## (001)-oriented polar orthorhombic ZrO<sub>2</sub> (space group Pca2_1) between short-circuited (111)-oriented silver electrodes, single-domain slab with 8 cation planes, fcc silver strained to fit it, atomically abrupt interfaces, polarization measured from the cubic fluorite structure
PBEsol on r2SCAN+rVV10 geometries results
remark: the same calculation in r2SCAN+rVV10 missed its lab check; the electrode is strained by up to 5.3%; includes any change in the interface's bonding
change in the electron barrier on polarization switching (pointing away from the electrode minus toward it): 0.16 eV

## SiH<sub>3</sub>F adsorbed on the Si-terminated C54 TiSi<sub>2</sub>(111) surface
rev-vdW-DF2 results
remark: some starts fell apart, so it may be short-lived
shortest bond from adsorbate Si to surface Si: 2.80 Å
shortest bond from adsorbate Si to surface Ti: 2.80 Å
shortest bond from adsorbate H to surface Ti: 1.84 Å
F-Si bond length within the adsorbate: 1.63 Å
longest Si-H bond length within the adsorbate: 1.68 Å

## gas-phase dissociative electron attachment e⁻ + SiHEt → SiEt⁻ + H
CCSD(T)//ωB97X-D3(BJ) results
remark: not checked against measurements
thermochemical threshold energy at 0 K: 2.29 eV

## the 180° domain wall on (110) in polar orthorhombic (Pca21) Zr0.75Hf0.25O2, with the tetragonal pattern reversed and the polar layers in register, cations ordered with one Hf in each 12-atom cell
DFT-r2SCAN results
remark: not checked against measurements
wall energy: 167 mJ/m²
barrier for the whole wall to move one step (with oxygen crossing the cation plane): 58.1 mJ/m²
change in polarization across the wall (with oxygen crossing the cation plane): 136.4 μC/cm²

## a-InGaZnO<sub>4</sub> with OH coverage of 6.9 nm⁻², N atom (in C10H31N5Ta; bonded to 2 C and Ta, and to Ga of the surface) of reacted Ta(NMe2)5 (turned into C10H31N5Ta (with H from the slab, on Ga and O)), at a coverage of 0.86/nm²
r2SCAN ΔSCF on r2SCAN+rVV10 geometries results
remark: its lab check passed, but had no case like this; one small patch, and a learned potential made the glass; the surface is metastable, as it has a lower form; other products may be lower
core-level N 1s binding energy (from the vacuum level of the adsorbate-free surface, calibrated to one measured line): 403.42 eV

## amorphous In-Zn mixed oxide with a molar In-to-Zn ratio of 1:5, Zn atom (neighbours O at 1.96, 2.00 and 2.01 Å; H at 1.70 Å; nearest metal Zn at 2.87 Å; 1.7 Å from the defect) at an O vacancy holding one H (charge +1; as H on metal; the missing O was bonded to 1 In and 4 Zn; nearest metals Zn at 1.8 Å, Zn at 2.2 Å, In at 2.2 Å, Zn at 2.6 Å and Zn at 2.7 Å)
LAK ΔSCF on r2SCAN geometries results
remark: not checked against measurements; a learned potential made the glass; without the cell's charged background, about 0.2 eV higher per unit of positive charge
core-level Zn 2p binding-energy shift (relative to its element's mean in the defect-free film): 0.26 eV

## W(110) with 5.3×10¹⁴ Cl/cm² on its terrace, etch step *WOCl3 + *Cl → WOCl4(g) (the W is an adatom, and takes Cl from the terrace), cell area 1.13 nm²
rev-vdW-DF2//r2SCAN+rVV10 results
remark: not checked against measurements
activation barrier: 0.71 eV
reverse barrier (from an intermediate): 0.16 eV
overall barrier (largest rise from any state to a later one, desorption included): 4.78 eV

## Si–N bond cleavage in SiH(NH<sub>2</sub>)<sub>2</sub>-NHSiH<sub>3</sub> (a cluster model of H-rich nitride or polysilazane) by HF<sub>2</sub>⁻ in aqueous solution, plus 3 explicit H2O, etchant conc. 1 M, proceeding associatively
r2SCAN-D4/SMD//B3LYP-D4 results
remark: this method missed its lab check
Gibbs energy of the third intermediate relative to the separated reactants (adduct, 25 °C): 7.5 kJ/mol
Gibbs energy of the fourth transition state relative to the separated reactants (Si-N breaks, 25 °C): 19.8 kJ/mol
Gibbs energy of the product complex relative to the separated reactants (25 °C): -55.8 kJ/mol

## SiO<sub>2</sub>(101) (α-cristobalite, 4.9 single silanols/nm²), gain peak (mostly the antisymmetric Si-O stretch of O bonded to two Si) in the infrared difference spectrum (after less before, reacting groups only, field normal to the surface, 20 cm-1 line width) of the step O-H* + SiMe2(NMe2)2 → O-SiMe(NMe2)2* + CH4, simulation cell of 1.6 nm²
r2SCAN+rVV10 results
remark: not checked against measurements; the product may have lower forms
infrared intensity gained (per cell, as that of one line of the same height): 270 km/mol

## reaction SiI* → I* + Si* on Si-terminated MnP-type RhSi(011) (axes b < a < c)
RPBE//rev-vdW-DF2 results
remark: not checked against measurements
reaction energy (each species adsorbed separately): -0.01 eV

## LaRh3 [P63/mmc], r2SCAN structure
DFT-r2SCAN results
product ρλ of resistivity and mean free path (constant mean free path, along a): 12.5 ×10⁻¹⁶ Ω m²
product ρλ of resistivity and mean free path (constant mean free path, along c): 14.9 ×10⁻¹⁶ Ω m²
product ρλ of resistivity and mean free path (constant mean free path, from the conductivity's mean over directions): 13.2 ×10⁻¹⁶ Ω m²

## N on O's site in amorphous In-Ga-Zn oxide (In:Ga:Zn = 1:4:1), at an O site originally bonded to Ga at 1.85 Å, Ga at 1.91 Å, Ga at 2.01 Å
DFT-r2SCAN results
remark: a learned potential made the glass; not checked against measurements, and a related check on crystals missed; one site in one model
transition level above valence band (+1/-1): 1.10 eV

## surface reaction HCOOH_ads → CHOH_ads + O_ads on Mo(110) with 8.9 × 10¹⁴ cm⁻² of preadsorbed Cl, A = 1.12 nm²
optB88-vdW//rev-vdW-DF2 results
remark: the same calculation in rev-vdW-DF2 missed its lab check on clean surfaces' barriers; the layer rearranges into a higher form than its reference, and a lower one may exist
activation barrier from the adsorbed reactant: 0.61 eV
reverse activation barrier from the separately adsorbed products: 0.88 eV

## amorphous Al2O3 with 7.2 OH per nm², reaction O-H* + MoO2Cl2 → O-MoO2Cl* + HCl at a full inhibitor layer of butylamine (bound by BuNH2 + OH* → C4H10N* + H2O; 3.6 per nm²), less one molecule per cell,, 1.11 nm² cell
ωB97M-V//r2SCAN+rVV10 results
remark: not checked against measurements; one patch of a glass that a learned potential made; the slab has a lower form
reaction energy (from the separated reactants to the adsorbed products): -1.06 eV

## Cu [Fm-3m, No. 225], randomly distributed H interstitials, concentration of 2.9 per 100 host sites
DFT-PBEsol results
density of states at the Fermi level: 0.29 states/(eV atom)

## gas-phase electron-impact dissociative ionization e + Mo(SiH<sub>3</sub>)F<sub>5</sub> → MoF<sub>5</sub>⁺ + SiH<sub>3</sub> + 2e
B2GP-PLYP-D3(BJ)//ωB97X-D3(BJ) results
remark: not checked against measurements
thermochemical threshold energy at 0 K: 10.98 eV

## amorphous In-Ga-Zn oxide (In:Ga:Zn = 2:2:1), O atom (bonded to 1 In and 2 Ga at 1.86 to 2.17 Å), defect-free, quenched sample 8
r2SCAN with semicore states results
remark: such values missed their lab check; a learned potential made the glass
quadrupole coupling C_Q of ¹⁷O: 5.62 MHz

## reaction RuI<sub>2</sub>(g) + e⁻ → RuI⁺(g) + I(g) + 2e⁻
CCSD(T)//ωB97X-D3(BJ) results
remark: not checked against measurements; includes a large, rough spin-orbit shift
thermochemical threshold energy at 0 K: 10.51 eV

## the gas-phase dissociation W(CO)(NO) → W(CO) + NO
r2SCAN-D4//ωB97X-D3(BJ) results
remark: not checked against measurements; a ground state's spin is unsure
bond dissociation energy at 0 K: 3.83 eV

## gaseous Rh(OH)2, name: dihydroxorhodium
B2GP-PLYP-D3(BJ)//ωB97X-D3(BJ) results
remark: not checked against measurements; a ground state's spin is unsure
adiabatic ionization energy: 9.01 eV

## monoclinic (P21/c) Hf0.5Zr0.5O2 with La on 3.12% of the cation sites, Al on 3.12% of the cation sites and compensating vacancies on 1.56% of the O sites, stress-free, one quasi-random Hf15Zr15LaAlO63 cell
DFT-HSE06 results
remark: not checked against measurements
mean optical permittivity: 4.34

## SiH<sub>3</sub>Cl_ads → SiH<sub>2</sub>Cl_ads + H_ads on silicon-terminated tetragonal MoSi<sub>2</sub>(112)
harmonic transition-state theory on r2SCAN+rVV10//rev-vdW-DF2 results
remark: the same calculation in rev-vdW-DF2 missed its lab check on barriers
log10 of the forward rate constant in s⁻¹ (200 °C): 8.3
log10 of the forward rate constant in s⁻¹ (300 °C): 8.8
log10 of the forward rate constant in s⁻¹ (400 °C): 9.2
log10 of the backward rate constant in s⁻¹ (300 °C, per site at unit coverages): -1.3
log10 of the reaction probability per collision from the gas (300 °C): -3.4

## ZnO(10-10) (wurtzite, P6_3mc, bare surface), reaction ZnCl2(DME)* + 2 H* (on O) → Zn vacancy holding 2 H + ZnCl2(DME)(g) (DME = 1,2-dimethoxyethane) at a top Zn atom (originally bonded to 3 O), cell area 1.34 nm²
rev-vdW-DF2//r2SCAN+rVV10 results
remark: not checked against measurements; a state may be metastable
desorption energy of the etch product: 2.74 eV

## clean NiSi(010) slab (Miller indices referred to the Pnma cell with b shortest), O atom (in C5CrO5; bonded to C; one of 4 alike) of reacted Cr(CO)6 (split into C5CrO5 (on Ni and Si) and CO (on Ni)), at a coverage of 0.89/nm²
r2SCAN on r2SCAN+rVV10 geometries results
remark: the thin slab distorts; the surface is metastable, as it has a lower form; other products may be lower
Bader charge of O (ground state): -1.16 e
Bader charge of O (with the core hole, counting its charge): -0.73 e
adsorbate's gain of Bader electrons with the core hole (which overstates the charge transfer): 0.81
range of the initial-state O 1s shifts over the like atoms (highest less lowest): 0.56 eV

## fcc Ir(111) with one adsorbed N atom per cell, 102 Å² surface cell
PBEsol with spin–orbit coupling + Boltzmann transport results
remark: the same calculation in r2SCAN missed its lab check
diffuseness 1 - p of electron scattering (share of drift momentum lost, 0 if specular): 0.689
added resistivity times thickness per surface of a thick film: 4.29 μΩ cm nm
diffuse-scattering cross-section per defect: 19.9 Å²
rise in resistivity times thickness over the clean surface's, scaled to one defect per nm²: 1.24 μΩ cm nm

## amorphous HfO<sub>2</sub> with 6.7×10¹⁴ OH/cm², reaction BuPO3H2 → O2P(OH)Bu* + H* (by O-H scission; BuPO3H2 = butylphosphonic acid), supercell area of 1.19 nm²
r2SCAN+rVV10 results
remark: not checked against measurements; one patch of a glass that a learned potential made
reaction energy (from the separated reactants to the adsorbed products): -2.30 eV

## aqueous reaction with reactants H<sub>2</sub>O and SiH<sub>3</sub>Cl and products HCl and SiH<sub>3</sub>(OH), 1 M in pure H2O, no dissociation, no explicit solvent waters
ωB97M-V/C-PCM//B3LYP-D4 results
remark: checked against only a few measurements
Gibbs energy of reaction at 25 °C: -0.5 kJ/mol

## mono-H-terminated Si(111), one H per top-layer Si, etch step (*Si)2SiCl2 + Cl2(g) → (*Si)SiCl3 + *SiCl (Cl2 breaking the Si-Si back bond; once the site has reacted with 1 HCl), cell area 1.15 nm²
r2SCAN+rVV10 results
remark: a ligand bridges two atoms, which the equation doesn't show; other bonds change too
zero-point correction to the reaction energy (from the separated reactants to the product): 0.02 eV

## amorphous In-Ga-Zn oxide (In:Ga:Zn = 3:1:2), O atom (neighbours Ga at 1.85 Å (which has 4 O), Zn at 1.90 Å (4 O), Zn at 2.00 Å (4 O); 2.37 Å from the defect) at interstitial H (charge 0; as H on metal; nearest metals Zn at 1.9 Å, In at 2.0 Å, Ga at 2.6 Å, In at 2.9 Å and Zn at 3.0 Å)
DFT-r2SCAN results
remark: a learned potential made the glass; the structure isn't a minimum in HSE06; this form is never the stable one in HSE06
net s spin on the atom (in its PAW sphere): 0.003 electrons
net p spin on the atom (in its PAW sphere): 0.098 electrons

## Pt grown pseudomorphically on W(100), θ = 3 ML
r2SCAN+rVV10 results
remark: the slab's magnetism may be an artefact
work function: 5.72 eV
shortest distance from the first layer to substrate W: 2.61 Å
Bader charge per atom of the first layer: -0.64 e
magnitude of the top layer's Hirshfeld spin moment per atom: 0.02 μB
top layer's d-band centre relative to the Fermi level: -1.96 eV

## otherwise H-covered Si(001)-2×1 with unrebonded SB steps, reaction Br* + H* → HBr(g) (recombinative desorption) at two neighbouring atoms of a step's edge (Ge-Br and Ge-H), 4.73 nm² cell
transition-state theory on HSE06-D3(BJ)//r2SCAN+rVV10 results
remark: r2SCAN+rVV10 missed its lab check on barriers; a spin crossing wasn't calculated; a state with two lone dangling bonds may have a lower, spin-polarized form; the products lie above the transition state; the saddle may be that of another motion
log10 of the rate constant of crossing the barrier in s⁻¹ (400 °C): -4.7
log10 of the rate constant of crossing the barrier in s⁻¹ (600 °C): -0.6
log10 of the rate constant of crossing the barrier in s⁻¹ (800 °C): 2.0
log10 of the rate constant of crossing the barrier in s⁻¹ (1000 °C): 3.8

## H at an interstitial site in amorphous Ga-Zn oxide (Ga:Zn = 1:1 at. ratio)
DD-PBE0 results
remark: a learned potential made the glass; not checked against measurements; some of its traps are shallow in r2SCAN, and may ionise in a larger cell
standard deviation over sites of the energy as a hydroxyl beside two trapped electrons less that as a hydride (charge -1): 0.43 eV